[r2SCAN+rVV10] In (101) coating on α-cristobalite-structured SiO2 (111) (remark: this method failed a lab check: a work of adhesion's change between two substrates): separation work = 0.20 J/m², Wad (capped at 2γ_metal) = 0.20 J/m²; vs lab value: In on SiO2: work of adhesion = 0.208 J/m² (429 K, liquid metal, in ultrahigh vacuum, sessile drop)
[r2SCAN + SOC] CoIr5W2 [Amm2, #38]: Co orbital moment for magnetization along the b axis = 0.059 Bohr magnetons
[r2SCAN + SOC] FeRhTa4 [P4/mcc, #124]: magneto-crystalline anisotropy energy density K_MCA = -8.75 MJ/m³, magnetic anisotropy energy (MAE) = -5.3 meV per magnetic atom
[r²SCAN] IrMg3 [Pnma, #62], 193Ir Mössbauer spectrum: quadrupolar splitting for Ir = -0.91 mm/s, Ir-site Vzz = -5.51 ×10²¹ V/m², EFG asymmetry parameter η at the Ir site = 0.66